Computed values

crystal  space group  system  method  remark  result
NaZnP  P4/nmm  Pm on Na's site  r²SCAN with HSE06 band edges  further charges may be stable  zero-phonon transition energy for hole capture by the q = +1 defect 1.22 eV; reorganisation energy λ for hole capture by a centre of charge +1 0.17 eV; emission peak energy for radiative hole capture in charge state +1 1.05 eV; emission FWHM at room temperature for hole capture in charge state +1 0.22 eV
Ba2MnTeO6(110) surface  Fm-3m, #225  terminated by 2 O, with Ba2MnTeO2 beneath  r²SCAN+U  -  outward relaxation of surface O atoms relative to the slab center -0.16 Å
Ca3Al2P4 (calcium aluminum phosphide)  C2/c, #15  Si_{Al} center, growth conditions most conducive to defect formation  r²SCAN with HSE06 band edges  further charges may be stable  defect formation energy with E_F halfway between the VBM and CBM 0.57 eV
diamond-cubic Si  -  W_{i} migration, q=+1, unpaired electrons: 1  RPA+ on r²SCAN's orbitals  If the spin changes on the way, to 3 unpaired electrons, the barrier in r2SCAN could be as low as 2.05 eV; If the spin changes on the way, to 3 unpaired electrons, the barrier in HSE06 could be as low as 1.92 eV; r2SCAN's gap at that k-point is only 0.25 eV in one structure, and the RPA is unsure at small gaps  ΔE_m for three-dimensional migration 2.29 eV
TiCuSn intermetallic  P63mc, #186  Cu/Ti site exchange, charge: 0  r2SCAN meta-GGA  -  E_f (close antisite pair) 1.24 eV
In2Te3 (indium telluride)  I41md, #109  Zn_{In} center  r²SCAN+rVV10 with HSE06 band edges  further charges may be stable  acceptor level (-/0) above E_v 0.40 eV; acceptor level (-/0) below E_c 1.51 eV
ferroelectric LiNbO3  R3c  Ta on Li's site  DD-RSH-CAM  -  transition level (3+/4+) above E_v 4.66 eV; transition level (3+/4+) below E_c 1.55 eV
β-K2CrO4  -  Va_{O}⁰ center, 4c site (0.2, 0.25, 0.43), under O-rich conditions  r2SCAN meta-GGA  -  ΔE_f 3.85 eV
VPS4  P-1  -  r²SCAN+rVV10  -  nearest-neighbour P–S distance 1.99 Å; nearest-neighbour V–S distance 2.49 Å
A15 Nb3Bi(100) surface  -  terminated by half a layer of Nb, with Nb2Bi beneath  r2SCAN meta-GGA  -  outward relaxation of surface Nb atoms relative to the slab center -0.31 Å
Sc5Sn3 intermetallic  P63/mcm, #193  (0001) facet, terminated by 2 Sc, with Sc3Sn3 beneath and, on the other side, Sc3Sn3-terminated, with 2 Sc beneath  r2SCAN meta-GGA  -  mean E_surf 1.23 J/m^2; average tensile surface stress (τ_11 + τ_22)/2 0.3 N/m
Ba2CaC6O6N6  R-3, #148  Va_{O}⁰ center, O-rich  r2SCAN meta-GGA  -  ΔE_f 4.98 eV
Ti3NbN4 (titanium niobium nitride)  Pm-3m, #221  Va_{Ti}⁰ center, Ti-rich  r2SCAN meta-GGA  -  ΔE_f 2.39 eV
Be4Te3Se  P-4m2, #115  Se_{i} center, growth conditions most conducive to defect formation  r²SCAN with HSE06 band edges  further charges may be stable  defect formation energy with E_F halfway between the VBM and CBM 2.95 eV
Cu2HfIn  Fm-3m  Cu migration by the interstitial mechanism, path: the easiest  r²SCAN on a learned potential's paths  -  activation barrier for hopping 0.10 eV
monoclinic HfO2  P21/c, #14  Nb_{Hf}-Sn_{Hf}  HSE06 hybrid DFT  -  complex binding energy for (Nb_{Hf}-Sn_{Hf})⁺ formed from Nb_{Hf}⁺ + Sn_{Hf}⁰ (energy cost of separating the pair) 0.11 eV; complex binding energy for (Nb_{Hf}-Sn_{Hf})⁰ formed from Nb_{Hf}⁰ + Sn_{Hf}⁰ (energy cost of separating the pair) 0.08 eV; complex binding energy for (Nb_{Hf}-Sn_{Hf})²⁻ formed from Nb_{Hf}⁰ + Sn_{Hf}²⁻ (energy cost of separating the pair) 0.18 eV; complex binding energy for (Nb_{Hf}-Sn_{Hf})³⁻ formed from Nb_{Hf}⁻ + Sn_{Hf}²⁻ (energy cost of separating the pair) -0.27 eV
Ca4Al6O13  I-43m  Cl on O's site, site 2a at 0 0 0, in the growth that favours it most  r²SCAN with HSE06 band edges  -  formation energy in the +1 charge state with the Fermi level at the valence band maximum -3.20 eV; formation energy in the 0 charge state with the Fermi level at the valence band maximum 2.02 eV; formation energy in the -1 charge state with the Fermi level at the valence band maximum 7.32 eV
PNF2(010) surface  Cmc21, #36  terminated by 2 F, with P beneath, from the bulk band edges  r²SCAN+rVV10  -  EA 1.43 eV
Co2FeGa0.75Si0.25  Fm-3m  random alloy  r2SCAN meta-GGA  -  ΔE_f -0.31 eV per atom
Er2NiAs2 (erbium nickel arsenide)  P63/mmc, #194  (10-10) facet, terminated by As (out of Er2As), with 2 Er (out of Er2As) and Ni2As2 beneath  r2SCAN meta-GGA  -  E_vac − E_F 3.90 eV
BaNi2(PO4)2  R-3  neutral O vacancy, site 6c at 0 0 0.36, O-rich  r²SCAN+U  -  net moment change 0.0 μ_B
ferroelectric orthorhombic ZrO2  -  Cu_{Zr} center  HSE06 hybrid DFT  further charges may be stable  emission FWHM at room temperature for hole capture in charge state -3 0.77 eV
Sr5Ge2N6  C2/c  interstitial N  HSE06 hybrid DFT  further charges may be stable  triple donor level (2+/3+) above E_v 0.20 eV; triple donor level (2+/3+) below E_c 2.31 eV; double donor level (+/2+) above E_v 0.64 eV; double donor level (+/2+) below E_c 1.87 eV; donor level (0/+) above E_v 1.17 eV; donor level (0/+) below E_c 1.34 eV
P0.067Ga0.933N  P63mc, #186  disordered solid solution  r2SCAN meta-GGA  The cell didn't keep the structure that is given, since its atoms moved up to 0.9 Å from their sites, so its values are those of a distorted form; The semilocal gap was 1.04 eV narrower at other k-points than at the end members' valleys, so the gap is too wide by about that  volume per atom 11.4 Å³/atom